RbLiY2Se4 (Cmcm) | r2SCAN+rVV10 | valence-band separation Ev1 − Ev2 0.00 eV
Li2FePd3O8 (No. 166) | r²SCAN | net spin moment 0.29 Bohr magnetons per atom
CsAgPuS3 (No. 63) | r2SCAN+rVV10 | net spin moment 0.67 Bohr magnetons per atom
HfNbIr2 (No. 123) | r²SCAN | bulk resistivity times mean free path along the axis where the product is largest 9.20 ×10⁻¹⁶ Ω m²